Ta<sub>2</sub>NbCN<sub>2</sub> in P3m1, no. 156, (11-20) slab, 7.4 Å film / r2SCAN+SOC (remark: doubtful: it includes the strain energy of another functional's geometry) / surface energy 3.07 J/m²
Sc2TiMnSi2 in P-4m2 / PET-OMat-S (machine-learned potential) / bulk modulus 102 GPa
VSb<sub>3</sub>Se<sub>8</sub> in R-3m, no. 166 / r2SCAN+D3(BJ) / density of states within about 0.4 eV of the Fermi level 0.304 states/eV per atom / spin polarisation near the Fermi level 10.77 % / largest spin moment on one atom 1.835 μB
RuSeTe in P2<sub>1</sub>/c, no. 14, (0 0 1) slab, 12.3 Å film / MGGAC / calculated smallest direct gap 1.115 eV
Ru2SnPb3 in Fmm2 / PBEsol / density of states within about 0.4 eV of the Fermi level 0.816 states/eV per atom / shear modulus (Hill average) 51.49 GPa / Young's modulus (Hill average) 134.2 GPa / highest zone-centre vibration of the computed cell 193.7 cm⁻¹ / energy of mixing from RuSn2 and RuPb2 in the I4/mcm structure 11.95 meV/atom / Poisson's ratio (Hill average) 0.303
GdYSc<sub>2</sub>O<sub>6</sub> in Pmn2<sub>1</sub>, no. 31 / r2SCAN / mean electron effective mass 2.68 electron masses
CsNaPo in P4/nmm, no. 129, (1 0 0) slab, 8.0 Å film / TASK / ionization potential 3.70 eV
Hf<sub>2</sub>Pt<sub>2</sub>Se<sub>3</sub>Te<sub>5</sub> in Cm, no. 8 / MS-PBEl (remark: doubtful: it includes the strain energy of another functional's geometry) / formation energy -0.65 eV per atom
Au<sub>5</sub>Ag<sub>2</sub>Zn<sub>5</sub> in C2/m, no. 12, neutral Zn-on-Au antisite defect (next to 2 Ag, 3 Au and 7 Zn), 36-atom cell / r2SCAN+D4 (remark: doubtful) / density of states within about 0.4 eV of the Fermi level 0.273 states/eV per atom
Ti<sub>2</sub>Nb, (001)-cut slab, about 13 Å thick / PBEsol / work function 3.42 eV
Pd<sub>3</sub>NiS<sub>4</sub> in P4<sub>2</sub>/m, no. 84, neutral missing S atom, 32-atom cell, from the pure elements / r2SCAN+rVV10 / formation energy 3.42 eV
Al4P3As in P3m1, (11-20) surface, 9.7 Å film / HSE06 / calculated band gap 2.46 eV
Al<sub>3</sub>B<sub>2</sub>As<sub>5</sub> in R3m, no. 160, (11-20) slab, 3.7 Å film / r2SCAN / electron affinity 4.18 eV
L12 MnNi<sub>3</sub> in Pm-3m, no. 221 / optPBE-vdW / density of states within about 0.4 eV of the Fermi level 1.158 states/eV per atom / spin polarisation near the Fermi level 10.27 % / largest spin moment on one atom 3.187 μB [experiment: ordered moment 3.18 μB (powder, for Mn, ordered, W = 0.905, neutron diffraction)]
ZrTiTe4 in P2/m, Ni substituting for Ti, 1 in 4 / rVV10 / substitution energy 2.33 eV
TiNiAl<sub>2</sub> in P4/mmm, no. 123 / r2SCAN / calculated band gap 0.00 eV
La<sub>6</sub>GeAs<sub>3</sub>S<sub>2</sub> in P-1, no. 2, neutral Ge self-interstitial, 36-atom cell, from the pure elements / PET-OMat-S (machine-learned potential) / formation energy 1.41 eV
Au<sub>2</sub>AgAl in P4/mmm, no. 123, neutral Ag-on-Au antisite defect, 32-atom cell / AM05 / density of states within about 0.4 eV of the Fermi level 0.290 states/eV per atom
TiGeO4 in I41/a / r2SCAN / formation energy -2.46 eV per atom
RhPt3In, (001) film, about 8 Å thick ({110} on the underlying tetragonal axes), with Cd for the outermost In / PBEsol / work function 5.15 eV
MnRh<sub>2</sub>Ga in Fm-3m, no. 225, (1 1 0) slab, 4.2 Å film / r2SCAN / work function 4.66 eV
RbInPo in Cmcm, no. 63, (0 0 1) slab, 13.8 Å film / PBEsol / electron affinity 2.99 eV
La2FePd3As4 in C222, Zn substituting for Pd (4-fold site), 1 in 9 / PBEsol+DMFT (remark: not the ground state) / largest lasting moment of a d shell in the paramagnet 2.109 μB / largest instantaneous moment of a d shell 2.443 μB
ZrTiGe in Ima2, no. 46 / PBEsol / formation energy -0.68 eV per atom
wurtzite ZnTe in P63mc, Ta substituting for Zn, 1 in 18 / HLE17 / net spin moment of the cell 2.994 μB / largest spin moment on one atom 2.006 μB
wurtzite CdTe in P63mc, neutral Cu interstitial, 36-atom cell / r2SCAN / largest shift of a host atom 0.101 Å
Hf<sub>4</sub>ZnN<sub>2</sub>S in P-6m2, no. 187 / MGGAC / density of states within about 0.4 eV of the Fermi level 0.285 states/eV per atom
Pd<sub>7</sub>SnP<sub>2</sub> in Fmmm, no. 69, (1 1 0) slab, 7.9 Å film / HSE06 / density of states within about 0.2 eV of the Fermi level 0.307 states/eV per atom
YZrB<sub>4</sub> in P6/mmm, no. 191 / PBEsol / formation energy -0.87 eV per atom
NiI<sub>3</sub> in R-3, no. 148, 2D form, 2 layers / rVV10 / cleavage energy 0.36 J/m²
IrCu<sub>2</sub> in P-3m1, no. 164 / r2SCAN-L / density of states within about 0.2 eV of the Fermi level 0.702 states/eV per atom / mean Fermi velocity 4.156 10⁵ m/s
TmNiSb in F-43m, neutral Sb-on-Ni antisite, 24-atom cell / HSE06 / density of states within about 0.4 eV of the Fermi level 0.356 states/eV per atom / spin polarisation near the Fermi level -11.53 % / largest spin moment on one atom 2.002 μB